Calculated properties

- cubic MgZn₇Se₈ [No. 216], Au(Zn) defect, ordered alloy, Wyckoff position 4b, coordinated by 4 Se at an average distance of 2.47 Å: r2SCAN meta-GGA d_min(Au–Se), q = 0 2.58 angstrom, off-centre displacement of the Au atom at charge 0 0.07 angstrom, d_min(Au–Se), q = -1 2.55 angstrom, off-centre displacement of the Au atom at charge -1 0.10 angstrom
- transition state of the gas-phase ligand exchange Cu(acac)2 + Al(CH3)3 → Cu(acac)(CH3) + Al(acac)(CH3)2, doublet path; acac: acetylacetonate: ωB97X-D3(BJ) absolute frequency of the imaginary mode 150 cm^-1, copper–aluminum interatomic distance for the additional bond joining the reactants 2.68 angstrom, order of the additional copper-aluminum bond between the two reacting species from Mayer analysis 0.12, oxygen–aluminum interatomic distance for the additional bond joining the reactants 2.19 angstrom, order of the additional oxygen-aluminum bond between the two reacting species from Mayer analysis 0.31, Hirshfeld charge of the first reactant fragment 0.24 e
- the aqueous cleavage of the Ge-Ge bond of Ge(GeH3)2(OH)-GeH3 (a cluster model of germanium) by HF2⁻ with NH4⁺, 3 further explicit waters, etchant at 1 mol/L, its parts already together, an alternative to the lowest path found, associative path: ωB97M-V/C-PCM//B3LYP-D4 (remark: this method missed its lab check; rough, as a constrained structure stands in for a saddle; ωB97M-V's barriers for Ge and SiGe are far above those from measured etch rates) Gibbs free energy of activation ΔG‡ at 25 °C for the greatest climb from the reactants or any previously reached minimum 148.1 kJ mol⁻¹
- SiO2 on 4H-SiC(1-100), C atom (bonded to 1 H at 1.10 Å and 3 Si at 1.86 to 1.87 Å; bonded to the added H; 1.1 Å into the 4H-SiC from the interface) at interstitial H (charge 0; spin moment 1 μB; 0.1 Å into the 4H-SiC from the interface) in a stack: PBEsol ΔSCF on HSE06 geometries (remark: atoms' shifts narrowly missed their lab check; one small model of the interface) initial-state part of ΔEB(C 1s) w.r.t. the mean EB of interior sites in 4H-SiC with the defect absent -0.31 eV, final-state contribution to the C 1s core-level shift relative to the mean line inside defect-free 4H-SiC 0.38 eV
- single O atom inserted into amorphous NbN, one amorphous cell, energetically most favourable site, Nb 2.09 Å, Nb 2.17 Å, Nb 2.19 Å, Nb 2.26 Å, Nb 2.35 Å nearby: r2SCAN meta-GGA (remark: a learned potential made the glass) O Bader charge -1.29 e, approximate partial volume of O 2.2 Å3, largest single-atom displacement in the host matrix (species: N) 0.42 angstrom
- Sr+Hf co-substituted rocksalt AlN (cation-site fractions: 4.17% Sr, 4.17% Hf), fully relaxed, single Al₄₄Sr₂Hf₂N₄₈ SQS: DFT-LDA (remark: the same calculation in r2SCAN+rVV10 missed its lab check) total energy relative to the wurtzite structure 251.8 meV per formula unit
- wurtzite gallium mononitride, Cd(Ga)-Fᵢ associate, most stable geometry for each charge state: r2SCAN meta-GGA (remark: not checked against measurements) relaxation volume of the defect with charge -1, electron chemical potential at the VBM 16.1 Å3, relaxation volume in charge state -1 with the Fermi level at the conduction band minimum 10.4 Å3, dE_f/dε_∥ ((001) biaxial strain, tension positive, charge state -1, EF = E_VBM) -272 meV/%, lowest slope of formation energy vs. tensile strain among defect orientations, uniaxial stress along [100], charge -1, Fermi level at the valence band maximum -106 meV/%, strain coefficient of the formation energy (tension positive) for uniaxial loading along [100] with free lateral relaxation, most positive over orientations, charge -1, Fermi level at EV -83 meV/%
- a-In-Zn-O (cation ratio In:Zn = 1:3), O atom (bonded to 2 In and 2 Zn; 3.14 Å from the defect) at an O vacancy (charge 0; the missing O was bonded to 1 In and 3 Zn; nearest metals Zn at 1.8 Å, Zn at 1.9 Å, In at 2.2 Å, Zn at 2.8 Å and Zn at 3.4 Å): LAK on r2SCAN geometries (remark: such values missed their lab check; a learned potential made the glass; the sign means little, as η is near 1) C_Q (e²qQ/h) of ¹⁷O -1.00 MHz
- adsorbed CH₃CH₂CH₂C on θ-CuAl₂(101) with mixed Al/Cu termination: rev-vdW-DF2 (remark: this method missed its lab check) formation energy ΔEf with respect to gaseous CH₄ and H₂ 3.51 eV
- hexagonal molybdenum monophosphide [No. 187], self-supporting film (orientation (0001), thickness 3.02 nm), 19 atomic layers thick, Mo-terminated top and bottom, top side covered with 5.5 ordered N adatoms per nm², current in the [11̄00] direction at 300 K: PBEsol on rescaled r2SCAN geometries (remark: not checked against measurements) ballistic conductance per unit width 20.7 G₀/nm, area-specific ballistic conductance G_bal/A 0.534 ×10¹⁵ S/m², specific ballistic conductance (G/A) divided by its bulk value 0.861, conductivity relative to bulk at the same constant relaxation time 0.561, ballistic conductance relative to the clean film along the same crystal direction 0.850
- (V_N + H) near the interface of polar-oriented GaN with overlying Si₃N₄, interface 2 between GaN (N face, (0001̄)) and amorphous Si₃N₄, 1.4 Å into the Si₃N₄: r2SCAN meta-GGA (remark: one site in one model; the passivant doesn't stay bonded at the defect; its depth differs with its charge; not checked against measurements) energy of reaction for passivation, with the atomic chemical potential fixed by H₂ molecules and EF at the centre of the GaN band gap (negative if energy is released) -1.59 eV
- amorphous multicomponent oxide with In, Ga and Zn cations in a mole ratio of 2:1:3, O atom (bonded to 4 Zn at 1.95 to 2.04 Å), defect-free quenched configuration #4: LAK on r2SCAN geometries (remark: such values missed their lab check; a learned potential made the glass) C_Q (e²qQ/h) of ¹⁷O 2.65 MHz
- beta-gallium sesquioxide, Ti(Ga) defect, Ga site surrounded by 6 O atoms averaging 2.00 Å away, m_tot(q = +1) = 0 μB, m_tot(q = 0) = 1 μB: HSE06 hybrid DFT (remark: such barriers missed their lab check, and real ones can be far lower) classical thermal barrier for electron capture from the 1D configuration-coordinate model, starting charge state +1 0.04 eV, Marcus-theory energy barrier to electron capture, initial charge +1 0.03 eV
- Ru(101̄0) with 1.1×10¹⁴ cm⁻² Cl adsorbed on the terrace, etch step *RuO3 + *Cl → RuO3Cl(g) (the Ru is an adatom, and takes Cl from the terrace), 0.92 nm² slab cell: rev-vdW-DF2//r2SCAN+rVV10 (remark: not checked against measurements; its electronic state is in doubt; r2SCAN+rVV10's magnetism here may be an artefact; the open-shell product is less sure; the saddle may be that of another motion) Ea,overall (largest rise from any state to a later one, incl. desorption) 7.82 eV
- SiO₂(101) (α-cristobalite, 4.9 single silanols/nm²), reaction O-AlH2(NEtMe2)* + NH3 → O-AlH(NH2)(NEtMe2)* + H2 (co-reactant's ligand exchange; following O-H* + AlH3(NEtMe2) → O-AlH2(NEtMe2)* + H2; the grafted Al is bonded to one O of the surface), A_cell = 1.63 nm²: transition-state theory on rev-vdW-DF2//r2SCAN+rVV10 (remark: r2SCAN+rVV10 missed its lab check on barriers; a lower path may exist) lg(k/s⁻¹) for passage over the barrier from the adsorbed state at 300 °C 7.2, lg(k/s⁻¹) for passage over the barrier from the adsorbed state at 400 °C 7.9
- Al vacancy in the interfacial region of pseudomorphic Al₀.₅Ga₀.₅N on GaN(0001), GaN (0001̄) N-face against Al₀.₅Ga₀.₅N, interface 2, 3.5 Å into Al₀.₅Ga₀.₅N, site bonded to 4 N: TASK (remark: one site in one model; one charge is only metastable; a broken-symmetry spin state; the same calculation in HSE06 missed its lab check) +1/0 CTL relative to the GaN VBM -0.13 eV